Simulation summary

1. WYO4 (space group I41/a): optB88-vdW mean density of states in a window of roughly ±0.4 eV centred on E_F 0.553 states/eV per atom
2. PtCr2WN (space group P4/mmm): r²SCAN mean density of states in a window of roughly ±0.4 eV centred on E_F 0.729 states/eV per atom, Hill-averaged shear modulus G_H 131.2 GPa, modulus of elasticity (Hill average) 332.3 GPa, largest local magnetic moment (spin contribution) 2.135 μB, Voigt-Reuss-Hill Poisson ratio ν_VRH 0.267, longitudinal sound speed in the polycrystalline material 5.602 km s⁻¹
3. NbWSn2Te8 (space group Pmm2): r2SCAN+rVV10 mean density of states in a window of roughly ±0.4 eV centred on E_F 0.573 states/eV per atom
4. Ga3Al3Rh4Ir2 (space group Pmmm): HSE03+SOC mean density of states in a window of roughly ±0.4 eV centred on E_F 0.265 states/eV per atom
5. PbScBa6O2 (space group I4/mmm): WC mean density of states in a window of roughly ±0.4 eV centred on E_F 1.082 states/eV per atom
6. Cu2LuO4 (space group I41/a), +1% [001] uniaxial strain: PBEsol mean density of states in a window of roughly ±0.4 eV centred on E_F 0.405 states/eV per atom, spin polarization around the Fermi energy 27.25 %, largest local magnetic moment (spin contribution) 0.223 μB, strain energy 0.982 meV per atom, uniaxial stress σ (positive in tension) 3.076 GPa
7. TaTi2Mo3 (space group I4/mmm): r2SCAN+SOC mean density of states in a window of roughly ±0.4 eV centred on E_F 1.305 states/eV per atom
8. Co2IrTi3 (space group P-3m1): PBEsol mean density of states in a window of roughly ±0.4 eV centred on E_F 1.006 states/eV per atom, spin polarization around the Fermi energy 9.92 %, largest local magnetic moment (spin contribution) 1.152 μB
9. Mo3VSSe7 (space group Pm): r2SCAN+D3(BJ) mean density of states in a window of roughly ±0.4 eV centred on E_F 0.293 states/eV per atom
10. FePtPdNi (space group Pmm2): AM05 mean density of states in a window of roughly ±0.4 eV centred on E_F 0.966 states/eV per atom, spin polarization around the Fermi energy -55.51 %, largest local magnetic moment (spin contribution) 3.116 μB
11. Ni4RuCo3Si4 (space group P-1), (100)-plane biaxial strain: +1%: PBEsol mean density of states in a window of roughly ±0.4 eV centred on E_F 0.791 states/eV per atom, strain energy 2.405 meV per atom, mean in-plane stress (negative in compression) 3.512 GPa
12. Sn2CuAu7Ag (space group Cm), -1.5% [100] uniaxial strain: r²SCAN mean density of states in a window of roughly ±0.4 eV centred on E_F 0.302 states/eV per atom, strain energy 0.411 meV per atom, uniaxial stress σ (positive in tension) -0.508 GPa